Calculated properties

| compound | symmetry | system | method | remark | soft-phonon-limited theoretical strength (true stress) [GPa] | tensile ε_eng at instability onset [%] |
|---|---|---|---|---|---|---|
| RuAl (ruthenium monoaluminide) | No. 221 | under uniaxial tension along [211], all other stress components relaxed | r²SCAN | not checked against measurements; run without spin, though a magnetic state lies lower at the highest stress; approximate; only a few wavevectors were tested | 25.1 | 13.6 |